K2PbBr4 (Cmmm) by r2SCAN+rVV10 -> n(K 3p) per atom summed over filled states 6.0, normalized first moment of the occupied K 3p projected density of states about the VBM -12.10 eV, n(Pb 6s) per atom summed over filled states 2.0, normalized first moment of the occupied Pb 6s projected density of states about the VBM -6.20 eV, n(Pb 6p) per atom summed over filled states 1.4, n(Br 4p) per atom summed over filled states 5.6
CrCeBa2O6 (I4/mmm) by r2SCAN+U -> n(Ba 5p) per atom summed over filled states 5.9, normalized first moment of the occupied Ba 5p projected density of states about the VBM -11.25 eV, n(Ce 5d) per atom summed over filled states 1.7, normalized first moment of the occupied Ce 5d projected density of states about the VBM -3.18 eV, n(Ce 4f) per atom summed over filled states 0.9, normalized first moment of the occupied Ce 4f projected density of states about the VBM -1.88 eV
TiNdLiO4 (P4/nmm) by DFT-r2SCAN -> n(Nd 5d) per atom summed over filled states 1.2, normalized first moment of the occupied Nd 5d projected density of states about the VBM -2.14 eV, n(Ti 3d) per atom summed over filled states 2.0, normalized first moment of the occupied Ti 3d projected density of states about the VBM -3.34 eV, n(O 2p) per atom summed over filled states 4.9, normalized first moment of the occupied O 2p projected density of states about the VBM -2.10 eV
AmGd6O12 (R-3) by DFT-r2SCAN -> n(Am 5f) per atom summed over filled states 5.7, normalized first moment of the occupied Am 5f projected density of states about the VBM -1.73 eV, n(O 2p) per atom summed over filled states 4.8, normalized first moment of the occupied O 2p projected density of states about the VBM -2.02 eV
Mo3VNb2 (P4/mmm) by DFT-r2SCAN -> n(Nb 4d) per atom summed over filled states 4.2, band center ε_4d − EF of occupied Nb states -2.16 eV, n(V 3d) per atom summed over filled states 3.8, band center ε_3d − EF of occupied V states -1.52 eV, n(Mo 4d) per atom summed over filled states 5.3, band center ε_4d − EF of occupied Mo states -2.04 eV
PuRa2S6 (P42/nmc) by r2SCAN+rVV10 -> n(Pu 6d) per atom summed over filled states 2.5, n(Pu 5f) per atom summed over filled states 5.1, normalized first moment of the occupied Pu 5f projected density of states about the VBM -1.29 eV, n(S 3p) per atom summed over filled states 4.7, normalized first moment of the occupied S 3p projected density of states about the VBM -2.35 eV
LiTi2CoIr2Al2 (P-4m2) by DFT-r2SCAN -> n(Ti 3d) per atom summed over filled states 2.9, band center ε_3d − EF of occupied Ti states -2.29 eV, n(Co 3d) per atom summed over filled states 7.8, band center ε_3d − EF of occupied Co states -2.22 eV, n(Ir 5d) per atom summed over filled states 8.1, band center ε_5d − EF of occupied Ir states -3.37 eV
Pb3Ra2O8 (C2/m) by DFT-r2SCAN -> n(Pb 6s) per atom summed over filled states 1.0, normalized first moment of the occupied Pb 6s projected density of states about the VBM -6.43 eV, n(Pb 6p) per atom summed over filled states 0.9, normalized first moment of the occupied Pb 6p projected density of states about the VBM -2.80 eV, n(O 2p) per atom summed over filled states 5.0, normalized first moment of the occupied O 2p projected density of states about the VBM -1.46 eV